Simulation summary

V_Ga(H)_2 defect near the interface of an Al$_{2}$SiO$_{5}$ overlayer on GaN(0001), depth 3.5 Å in the GaN, Ga-polar (0001) face against Al$_{2}$SiO$_{5}$, interface 1 | DFT-r2SCAN (remark: one site in one model; shallow levels aren't counted; includes a wider rearrangement of the stack) | stable defect charge at E$_{F}$ − E$_{V}$ = 0, with E$_{V}$ that of GaN: 4 e | q (E$_{F}$ at GaN CBM): -1 e
F on N's site with added H near the interface of Si3N4 on the polar faces of GaN, depth 3.2 Å in the GaN, Ga-polar (0001) face against Si$_{3}$N$_{4}$, interface 1 | DFT-HSE06 (remark: one site in one model; shallow levels aren't counted; its depth differs with its charge) | stable defect charge at E$_{F}$ − E$_{V}$ = 0, with E$_{V}$ that of GaN: 3 e | q (E$_{F}$ at GaN CBM): 1 e
an N vacancy near the interface of Al2O3 on GaN(0001), 4.1 Å into the GaN from interface 1, the Ga face, (0001), of GaN against Al2O3 | TASK (remark: one site in one model; shallow levels aren't counted) | stable defect charge at E$_{F}$ − E$_{V}$ = 0, with E$_{V}$ that of GaN: 1 e | q (E$_{F}$ at GaN CBM): -1 e